Simulation summary

compound  space group  system  method  remark  result
AgFeCrF7  Cc  -  r2SCAN+rVV10  -  E_form -2.54 eV/atom
Li3BO3  P-1  -  hybrid DFT (HSE06)  -  calculated minimum direct band gap 7.07 eV
Y2(OH)3F3  P-6  -  r2SCAN+rVV10  -  crystal density 4.26 g/cm3; formation energy with respect to competing phases 2 meV/atom; E_coh 5.48 eV/atom
Cu4NiO5  Pmmn  -  DFT (r2SCAN)  -  volume 10.0 Å³/atom
Pt2AgSi  Cmcm  -  DFT (r2SCAN)  -  volume 15.6 Å³/atom
Li3GaP2  Cmce  gap: HSE06, wavelength: 589, thickness: 500  r2SCAN+rVV10 with independent particles and HSE06's gap, where absorption reaches 1 per μm  0.62 eV above the gap  photon energy at which the absorption coefficient reaches 1 μm⁻¹ 2.57 eV
SiONH  Ima2  -  DFT (PBE)  -  net magnetization 0.00 μ_B/atom
Na5InO4  Pmmn  -  DFT (PBE)  -  shear modulus of elasticity 22.6 GPa; E-modulus 59 GPa